Computed values

Calculations on Nd3Pt2 [R-3, No. 148] with r2SCAN yield a free-carrier plasma frequency of 2.1 eV, a vF,rms of 0.22 ×10⁶ m/s, an electron–phonon coupling-weighted log-average phonon energy ħω_log of 6.9 meV, an Allen–Dynes root-mean-square phonon frequency ω2 of 8.8 meV, a λ⟨ω²⟩ of 62 meV² and a phonon energy ħω where cumulative λ(ω) reaches λ/2 of 7.3 meV.

Calculations on Tm2NiSn6 [Cmmm, No. 65] with r2SCAN yield a free-carrier plasma frequency of 4.7 eV, a vF,rms of 0.81 ×10⁶ m/s, an electron–phonon coupling-weighted log-average phonon energy ħω_log of 12 meV, an Allen–Dynes root-mean-square phonon frequency ω2 of 14 meV, a λ⟨ω²⟩ of 57 meV² and a phonon energy ħω where cumulative λ(ω) reaches λ/2 of 13 meV.

With PBEsol with spin–orbit coupling, we obtain for PtSnSi [R-3m, No. 166] a free-carrier plasma frequency of 6.5 eV, a vF,rms of 0.91 ×10⁶ m/s, an electron–phonon coupling-weighted log-average phonon energy ħω_log of 8.8 meV, an Allen–Dynes root-mean-square phonon frequency ω2 of 15 meV, a λ⟨ω²⟩ of 150 meV² and a phonon energy ħω where cumulative λ(ω) reaches λ/2 of 8.0 meV.

Calculations on SrHg3 [P63/mmc] with r2SCAN yield a plasma frequency along the a axis of 5.0 eV and an ωp (E ∥ c) of 5.8 eV.

With r2SCAN, we obtain for ScAg3 [Pmmn, No. 59] a free-carrier plasma frequency of 4.6 eV, a vF,rms of 0.57 ×10⁶ m/s, a N_↑(EF) + N_↓(EF) of 0.44 per eV per atom, an electron-phonon coupling parameter λep of 0.21, an electron-phonon coupling parameter for transport of 0.22 and a phonon energy at which the cumulative transport electron-phonon coupling reaches half its total of 12 meV.

With r2SCAN, we obtain for NdSb2 [Cmce] a free-carrier plasma frequency of 3.9 eV, a vF,rms of 0.79 ×10⁶ m/s, an electron–phonon coupling-weighted log-average phonon energy ħω_log of 9.9 meV, an Allen–Dynes root-mean-square phonon frequency ω2 of 11 meV, a λ⟨ω²⟩ of 44 meV² and a phonon energy ħω where cumulative λ(ω) reaches λ/2 of 11 meV.

With r2SCAN, we obtain for ScSi2 [I4_1/amd, No. 141] a plasma frequency along the a axis of 5.6 eV and an ωp (E ∥ c) of 2.7 eV.

With r2SCAN, we obtain for Heusler NdAg2In a free-carrier plasma frequency of 4.5 eV, a vF,rms of 0.71 ×10⁶ m/s, a N_↑(EF) + N_↓(EF) of 0.34 per eV per atom, an electron-phonon coupling parameter λep of 0.45, an electron-phonon coupling parameter for transport of 0.48 and a phonon energy at which the cumulative transport electron-phonon coupling reaches half its total of 5.6 meV.

Calculations on Zr3Cu4Si2 [P-62m, No. 189] with r2SCAN yield a free-carrier plasma frequency of 2.1 eV, a vF,rms of 0.25 ×10⁶ m/s, an electron–phonon coupling-weighted log-average phonon energy ħω_log of 20 meV, an Allen–Dynes root-mean-square phonon frequency ω2 of 24 meV, a λ⟨ω²⟩ of 190 meV² and a phonon energy ħω where cumulative λ(ω) reaches λ/2 of 19 meV.

With r2SCAN, we obtain for Hf3Cu4Si2 [P-62m, No. 189] a free-carrier plasma frequency of 2.5 eV, a vF,rms of 0.31 ×10⁶ m/s, an electron–phonon coupling-weighted log-average phonon energy ħω_log of 17 meV, an Allen–Dynes root-mean-square phonon frequency ω2 of 22 meV, a λ⟨ω²⟩ of 130 meV² and a phonon energy ħω where cumulative λ(ω) reaches λ/2 of 17 meV.

Calculations on Hf4CN3 [Pm-3m, No. 221] with r2SCAN yield a free-carrier plasma frequency of 7.5 eV, a vF,rms of 0.99 ×10⁶ m/s, a N_↑(EF) + N_↓(EF) of 0.26 per eV per atom, an electron-phonon coupling parameter λep of 0.65, an electron-phonon coupling parameter for transport of 0.84 and a phonon energy at which the cumulative transport electron-phonon coupling reaches half its total of 20 meV.

Calculations on WGe2 [I4/mmm, No. 139] with PBEsol with spin–orbit coupling yield a free-carrier plasma frequency of 3.4 eV, a vF,rms of 0.42 ×10⁶ m/s, a N_↑(EF) + N_↓(EF) of 0.36 per eV per atom, an electron-phonon coupling parameter λep of 0.40, an electron-phonon coupling parameter for transport of 0.40 and a phonon energy at which the cumulative transport electron-phonon coupling reaches half its total of 16 meV.

Calculations on ω-phase FeCu2Al7 with PBEsol yield a free-carrier plasma frequency of 3.2 eV, a vF,rms of 0.47 ×10⁶ m/s, a N_↑(EF) + N_↓(EF) of 0.24 per eV per atom, an electron-phonon coupling parameter λep of 0.33, an electron-phonon coupling parameter for transport of 0.31 and a phonon energy at which the cumulative transport electron-phonon coupling reaches half its total of 22 meV.

With r2SCAN, we obtain for Ca2Cu [Pnma, No. 62] a plasma frequency along the a axis of 3.3 eV, an ωp (E ∥ b) of 3.6 eV and an ωp (E ∥ c) of 3.5 eV.

Calculations on Zr2CuSb3 [P-4m2, No. 115] with PBEsol with spin–orbit coupling yield a plasma frequency along the a axis of 4.0 eV and an ωp (E ∥ c) of 1.9 eV.

Calculations on Ti3AlC2 [P63/mmc] with r2SCAN yield a plasma frequency along the a axis of 3.9 eV and an ωp (E ∥ c) of 1.6 eV.

With r2SCAN, we obtain for Ni3Ge2 [Pmma, No. 51] a free-carrier plasma frequency of 4.2 eV, a vF,rms of 0.41 ×10⁶ m/s, a N_↑(EF) + N_↓(EF) of 0.50 per eV per atom, an electron-phonon coupling parameter λep of 0.32, an electron-phonon coupling parameter for transport of 0.36 and a phonon energy at which the cumulative transport electron-phonon coupling reaches half its total of 13 meV.

Calculations on KCu4Se3 [P4/mmm, No. 123] with r2SCAN yield a free-carrier plasma frequency of 2.3 eV, a vF,rms of 0.32 ×10⁶ m/s, a N_↑(EF) + N_↓(EF) of 0.38 per eV per atom, an electron-phonon coupling parameter λep of 0.31, an electron-phonon coupling parameter for transport of 0.37 and a phonon energy at which the cumulative transport electron-phonon coupling reaches half its total of 6.6 meV.

Calculations on Sc5As4Se [Immm, No. 71] with r2SCAN yield a free-carrier plasma frequency of 3.3 eV, a vF,rms of 0.65 ×10⁶ m/s, a N_↑(EF) + N_↓(EF) of 0.21 per eV per atom, an electron-phonon coupling parameter λep of 0.15, an electron-phonon coupling parameter for transport of 0.18 and a phonon energy at which the cumulative transport electron-phonon coupling reaches half its total of 28 meV.

With PBEsol with spin–orbit coupling, we obtain for Ti2Ta2In [I4/mmm, No. 139] a plasma frequency along the a axis of 5.2 eV and an ωp (E ∥ c) of 1.8 eV.

Calculations on LiRuSn4 [I4/mcm, No. 140] with r2SCAN yield a free-carrier plasma frequency of 3.7 eV, a vF,rms of 0.55 ×10⁶ m/s, a N_↑(EF) + N_↓(EF) of 0.36 per eV per atom, an electron-phonon coupling parameter λep of 0.46, an electron-phonon coupling parameter for transport of 0.45 and a phonon energy at which the cumulative transport electron-phonon coupling reaches half its total of 13 meV.

Calculations on Y3RhZn2 [Cmmm] with r2SCAN yield a free-carrier plasma frequency of 3.4 eV, a vF,rms of 0.42 ×10⁶ m/s, a N_↑(EF) + N_↓(EF) of 0.54 per eV per atom, an electron-phonon coupling parameter λep of 0.39, an electron-phonon coupling parameter for transport of 0.41 and a phonon energy at which the cumulative transport electron-phonon coupling reaches half its total of 11 meV.

Calculations on Sc3P2Te [P63/mmc] with r2SCAN yield a plasma frequency along the a axis of 3.7 eV and an ωp (E ∥ c) of 0.46 eV.

With r2SCAN, we obtain for Sr2MgZn7 [P-4m2, No. 115] a free-carrier plasma frequency of 5.8 eV, a vF,rms of 0.74 ×10⁶ m/s, a N_↑(EF) + N_↓(EF) of 0.50 per eV per atom, an electron-phonon coupling parameter λep of 0.59, an electron-phonon coupling parameter for transport of 0.60 and a phonon energy at which the cumulative transport electron-phonon coupling reaches half its total of 10 meV.